Calculations on HfCl4 adsorbed on a full inhibitor layer of 1,2-ethanedithiol (bound by ethanedithiol → C2H5S2* + ½ H2; 3.4 per nm²) on bare W(110) slab (surface cell area 1.48 nm²) with r2SCAN+rVV10 (remark: it binds more strongly between the inhibitors) yield a shortest distance from the molecule's Cl to an inhibitor's H of 2.57 Å, a shortest distance from the molecule's Hf to an inhibitor's S of 3.01 Å, a precursor Hf height relative to the top of the undisturbed layer (highest heavy atom) of 1.3 Å and a total Bader charge of the adsorbed molecule of -0.15 e.